Simulation summary

We ran DFT-r2SCAN on arsenic replacing copper in L12 PdCu3 (space group Pm-3m) (1 in 24) and found that its substitution energy E_sub is -0.4 eV.
When Ba1 Ce1 N2(11-20) (space group P63/mmc) (5.5 Å film) is calculated with DFT-PBEsol, the electron affinity χ is 1.4 eV.
We ran DFT-r2SCAN on Pd4Si (space group Fdd2) and found that its average DOS within approximately ±0.4 eV of the Fermi level is 0.446 states/eV per atom.
When As4 Au4 C8 Ta1 Zr15 (space group P3m1) is calculated with DFT-r2SCAN, the lattice constant a is 6.812 Å and the c-axis lattice parameter is 13.22 Å.
When Mg4Zr4Pd3AuIn4 (space group P-43m) is calculated with DFT-r2SCAN (remark: doubtful), the average DOS within approximately ±0.4 eV of the Fermi level is 0.387 states/eV per atom.
We ran DFT-HSE06 on chlorine replacing sulfur (site 2 of 2) in As1 Ga1 S2 Y4 (space group P2/m) (1 in 8) and found that its substitution energy E_sub is 1.3 eV.
We ran DFT-HSE06 on a neutral Bi vacancy (next to 8 Bi and 4 Ca) in Ca2InBi5 (space group I4/mmm) (32-atom cell) and found that its average DOS within approximately ±0.4 eV of the Fermi level is 0.431 states/eV per atom.
When Gd1 In1 Pd2(110) (space group Fm-3m) (7.1 Å film) is calculated with DFT-HSE06, the average DOS within approximately ±0.2 eV of the Fermi level is 0.477 states/eV per atom, the spin polarisation near the Fermi level is -10.63 % and the highest spin moment of any atom is 7.154 μ_B.
When a 2D form of Cu2 S3 Zr1 (space group P21/m) (3 layers) is calculated with r2SCAN+D3(BJ), the calculated band gap is 0.7 eV.
We ran DFT-HSE06 on Ca1 Ge2 O5 (space group P-1) and found that its strong-absorption edge at α = 10 × 10⁴ cm⁻¹ is 5.721 eV, its reflectance R at λ = 589 nm is 9.434 %, its refractive index at a wavelength of 589 nm is 1.887, its k (589 nm) is 0.000, its refractive index at a wavelength of 193 nm is 2.229 and its k (193 nm) is 0.260.
When K1 Lu1 O2(11-20) (space group R-3m) (6.7 Å film) is calculated with GAM, the calculated minimum direct band gap is 2.129 eV.
We ran r2SCAN+SOC on the (10-10) surface of TaAs (space group P63/mmc) (11.6 Å film) and found that its average DOS within approximately ±0.2 eV of the Fermi level is 0.522 states/eV per atom.
When a neutral Tb vacancy in TbRh3B (space group Pm-3m) (35-atom cell) is calculated with DFT-PBEsol, the average outward breathing displacement of the defect's nearest neighbours is -0.003 Å and the maximum change in position of a host atom is 0.022 Å.
When L12 Pt3Ag (space group Pm-3m) is calculated with SCAN, the average DOS within approximately ±0.4 eV of the Fermi level is 0.762 states/eV per atom.
We ran HISS on Bi3 S3 Sb1 Te3 (space group Cm) and found that its calculated largest spacing between adjacent energy levels near the Fermi level is 0.868 eV and its calculated highest occupied to lowest unoccupied eigenvalue gap is 0.868 eV.
When As4 Nb1 Se4 Ta3 (space group C2) is calculated with DFT-HSE06, the V/N is 19 Å³ per atom.
When chalcopyrite AgAlTe2 is calculated with B3LYP, the calculated largest spacing between adjacent energy levels near the Fermi level is 2.190 eV and the calculated highest occupied to lowest unoccupied eigenvalue gap is 2.190 eV. Measurements on AgAlTe2 (I-42d) find a band gap of 2.27 eV (chalcopyrite, 300 K).
When F6 Mg1 Pd1(10-10) (space group R-3) (4.3 Å film) is calculated with DFT-r2SCAN, the calculated minimum direct band gap is 0.573 eV.
When a neutral vacant oxygen site (4-fold site) in Al1 O5 Sr1 V1 (space group C2/c) (32-atom cell) is calculated with r2SCAN+rVV10, the calculated largest spacing between adjacent energy levels near the Fermi level is 1.007 eV and the calculated highest occupied to lowest unoccupied eigenvalue gap is 0.645 eV.
When a neutral vacant aluminum site in Al2 Pt1 Ru1 (space group P4/mmm) (32-atom cell, from the pure elements) is calculated with DFT-r2SCAN, the energy of formation is 2.8 eV.
When MgYCo2Cu2 (space group Imm2) is calculated with SevenNet-l3i5 (machine-learned potential), the V/N is 15 Å³ per atom.
We ran HISS+SOC on a (010) surface slab of Nb5 Ni1 (about 13 Å thick ({110} on the underlying cubic axes), with V for the outermost Nb) and found that its WF is 4.5 eV.
We ran DFT-r2SCAN on indium replacing aluminum (7-fold site) in Al7 La3 Mg2 (space group R-3m) (1 in 28) and found that its lattice constant a is 5.793 Å, its c-axis lattice parameter is 27.52 Å, its avg. dopant–NN distance (7 neighbors) is 2.932 Å and its ΔV/V (per-atom volumes) is 0.680 %.
We ran HISS on Ag2 As2 Ca1 Sr1(11-20) (space group P-3m1) (11.1 Å film) and found that its valence band maximum below the vacuum level is 4.1 eV.
We ran DFT-PBEsol on the (100) surface of MgCe2Ni2 (space group P4/mbm) (3.7 Å film) and found that its magnetization M is 0.4 μB per atom.
When a neutral vacant chromium site in Al7 Cr1 (space group Fm-3m) (32-atom cell) is calculated with mBEEF, the average DOS within approximately ±0.4 eV of the Fermi level is 0.360 states/eV per atom, the spin polarisation near the Fermi level is 0.56 %, the total spin moment m_s of the cell is 10.9 μ_B and the highest spin moment of any atom is 3.432 μ_B.
We ran PET-OMat-S (machine-learned potential) on ReGe5N6O3 (space group P1) (close pair) and found that its pair association energy (negative favors association) is -2.025 eV.
We ran r2SCAN+SOC on Cu1 Ir1(100) (space group C2/m) (10.7 Å film) (remark: doubtful: it includes the strain energy of another functional's geometry) and found that its specific surface energy is 1.9 J m⁻².
We ran DFT-r2SCAN on Cu5 Rh1 (space group R32) and found that its average DOS within approximately ±0.2 eV of the Fermi level is 0.429 states/eV per atom.
When phosphorus replacing sulfur in Al1 Cu1 S1 Se1 (space group Cc) (1 in 10) is calculated with DFT-HSE06 (remark: doubtful: it includes the strain energy of another functional's geometry), the substitution energy E_sub is 2.3 eV.
We ran DFT (LDA) on Au3 In2 Pt1(100) (space group C2/m) (6.3 Å film) (remark: doubtful: it includes the strain energy of another functional's geometry) and found that its specific surface energy is 1.3 J m⁻².
When the (100) surface of Mg2C3 (space group C2/m) (14.0 Å film) is calculated with mBEEF, the valence band maximum below the vacuum level is 4.2 eV.